Calculations on MgB [Cmcm] with DFT-r2SCAN yield a magnetic moment of 0.00 Bohr magnetons per atom.
Calculations on FeGa2S5 [Pmn2_1] with HSE06+D3 yield a largest site-resolved magnetic moment of 3.51 Bohr magnetons and a saturation magnetization of 0.29 T.